Simulation summary

Compound & Case & Functional & Remark & Result \\
\hline
the reaction CH3NC* → CH2NC* + H* on Al/Rh-terminated RhAl(110) & - & r²SCAN+rVV10//rev-vdW-DF2 & not checked against measurements & reaction energy for separately adsorbed reactants and products 0.58 eV \\
amorphous Al$_2$O$_3$ with 7.2 OH per 100 Å² of surface & reaction MoOF4 → MoOF3* + F* at a full inhibitor layer of (dimethylamino)trimethylsilane (bound by SiMe3(NMe2) + H* → SiC3H9* + C2H7N; 2.7 per nm²), less one molecule per cell,, supercell area of 1.11 nm² & r²SCAN+rVV10 & not checked against measurements; one patch of a glass that a learned potential made; the slab has a lower form & ΔE$_{rxn}$ (separated reactants → adsorbed products) -1.09 eV \\